Computed values

Task: estimate the B3LYP-D4/C-PCM result for the first intermediate in the aqueous cleavage of the Si-Si bond of SiH2(SiH3)-SiH3 (a cluster model of silicon) by OH⁻ (6 further explicit waters, etchant at 1 mol/L, associative path; at this point: adduct).
Answer: internuclear distance of the scissile Si–Si bond to the leaving group 2.527 Å, Si-O bond length (entering group) 1.864 Å and angle between the newly bound group and the leaving group at the reaction center 174 °

Q: What does rev-vdW-DF2 give for the reaction Cu(hfac)2* + H* → Cu(hfac)* + Hhfac* on Al/Cu-terminated η2-CuAl(001) (axes b < c < a) (Hhfac: hexafluoroacetylacetone (enol), hfac: hexafluoroacetylacetonate)?
A: The d_TS(Cu-O), breaking bond is 2.46 Å, the O-H separation at the saddle point for the nascent bond is 1.26 Å, the TS imaginary mode frequency with a frozen slab (absolute value) is 1355 cm-1, the net atomic Bader charges summed over the adsorbate in the transition state is -2.92 e and the ZPE correction to the forward barrier is -0.08 eV.